Task: estimate the SCAN result for Ba<sub>2</sub>GaO<sub>6</sub>Ta (#123) (remark: doubtful: it includes the strain energy of another functional's geometry).
Answer: formation energy per atom -3.0 eV per atom

Q: What does r²SCAN give for CaNiSi (P4/nmm)?
A: The formation energy per atom is -0.6 eV per atom.

Q: What does vdW-DF-C09 give for MgPd2Zn3 (P6/mmm)?
A: The formation energy per atom is -0.4 eV per atom.

Task: estimate the HSE06 result for CdS<sub>2</sub>SeZn<sub>2</sub> (#160).
Answer: formation energy per atom -0.8 eV per atom

Q: What does PET-MAD-S 1.6+D3(BJ) (machine-learned potential) give for AgF<sub>2</sub>K (#166)?
A: The formation energy per atom is -2.0 eV per atom.

Task: estimate the r²SCAN result for CdMgTe<sub>6</sub>Zn<sub>4</sub> (#25).
Answer: formation energy per atom -0.6 eV per atom

Q: What does mBEEF give for Si3CSn2 (Imm2) (remark: doubtful: it includes the strain energy of another functional's geometry)?
A: The formation energy per atom is 0.5 eV per atom.

Task: estimate the HSE06 result for Cl<sub>4</sub>CsInRb<sub>2</sub> (#10).
Answer: formation energy per atom -1.7 eV per atom

Task: estimate the MS-B86bl result for Au<sub>4</sub>BaSb<sub>4</sub>Sr<sub>3</sub> (#12) (remark: doubtful: it includes the strain energy of another functional's geometry).
Answer: formation energy per atom -1.0 eV per atom

Q: What does revTPSS give for NaGeAs (P63mc)?
A: The formation energy per atom is -0.3 eV per atom.

Task: estimate the HSE06 result for MgZrRuRh (P4mm) (remark: doubtful: it includes the strain energy of another functional's geometry).
Answer: formation energy per atom -0.8 eV per atom

Q: What does PBEsol give for Cs<sub>2</sub>Na<sub>2</sub>SeTe (#99)?
A: The formation energy per atom is -1.1 eV per atom.

Q: What does SOGGA give for Ba<sub>2</sub>O<sub>8</sub>Sr<sub>4</sub>Zr (#139) (remark: doubtful: it includes the strain energy of another functional's geometry)?
A: The formation energy per atom is -2.9 eV per atom.

Q: What does LDA give for NPTi<sub>2</sub> (#160)?
A: The formation energy per atom is -1.7 eV per atom.

Q: What does SOGGA give for Mg<sub>5</sub>Sn<sub>2</sub>Ti (#21)?
A: The formation energy per atom is -0.1 eV per atom.

Task: estimate the LDA result for vacancy-ordered double perovskite Cl<sub>6</sub>Cs<sub>2</sub>Ge.
Answer: formation energy per atom -1.7 eV per atom
In experiments on it, the formation enthalpy is -1451 kJ/mol (single crystal, 298 K).

Task: estimate the LDA result for In<sub>2</sub>NiPd (#225).
Answer: formation energy per atom -0.3 eV per atom

Q: What does PET-MAD-S 1.6 (machine-learned potential) give for Cl<sub>2</sub>HIn (#166)?
A: The formation energy per atom is -0.7 eV per atom.

Q: What does MACE-MPA-0 (machine-learned potential) give for ordered ZrTe<sub>0.5</sub>S<sub>0.5</sub> (#26)?
A: The formation energy per atom is -1.1 eV per atom.

Q: What does optB88-vdW give for CuNbPt<sub>2</sub> (#47) (remark: doubtful: it includes the strain energy of another functional's geometry)?
A: The formation energy per atom is -0.5 eV per atom.

Task: estimate the SOGGA11 result for C<sub>4</sub>MoTaV<sub>2</sub> (#160).
Answer: formation energy per atom -0.6 eV per atom

Q: What does PET-OMAD-S (machine-learned potential) give for TaNb3P4 (Cm)?
A: The formation energy per atom is -1.1 eV per atom.

Task: estimate the PBEsol result for O<sub>3</sub>ScY (#148).
Answer: formation energy per atom -3.6 eV per atom

Task: estimate the WC result for HgS<sub>2</sub>SeTeZn<sub>3</sub> (#25) (remark: doubtful: it includes the strain energy of another functional's geometry).
Answer: formation energy per atom -0.5 eV per atom